Calculated properties

Q: What does r²SCAN give for La₅O₄(TeO₃)₂I₃ [C2/m]?
A: The La 5d orbital occupancy per atom is 1.2, the occupied La 5d band centre relative to the VBM is -2.76 eV, the La 4f orbital occupancy per atom is 0.2, the occupied La 4f band centre relative to the VBM is -1.87 eV, the Te 5s orbital occupancy per atom is 1.4 and the occupied Te 5s band centre relative to the VBM is -8.98 eV.